Computed values

formula & symmetry & system & functional & electron affinity [eV] & observed \\
\hline
WMoSe$_4$ & #59 & 2D sheet, 2 layers & r2SCAN+rVV10 & 4.0 & - \\
2H-tin(IV) sulfide & - & 2D sheet, 5 layers & PBE0@PBE & 4.7 & SnS2 (P-3m1): electron affinity 4.16 eV (single crystal, 300 K, slight surface contamination, possible band bending, XPS and IPES) \\
alpha-PbO & P4/nmm & sheet, 3 layers & r²SCAN & 2.3 & - \\
MgHgS$_2$ (11$\bar{2}$0) surface & #160 & 8.3 Å film & HSE06@PBE & 4.2 & - \\